KZn2ScO4 in R-3m | HSE | calculated min. direct gap: 3.97 eV
Bi$_{8}$Ba$_{7}$O$_{24}$ in No. 221 | r2SCAN, from the optical spectrum | ω$_{p}$,intra: 3.72 eV
Al$_{3}$Be$_{2}$BS$_{8}$ in No. 81 | r²SCAN | magnetization M: 0.00 μB per atom
Al$_{2}$BiYO$_{6}$ in No. 26 | DD-RSH-CAM with spin-orbit coupling | calculated band gap E$_{g}$: 4.71 eV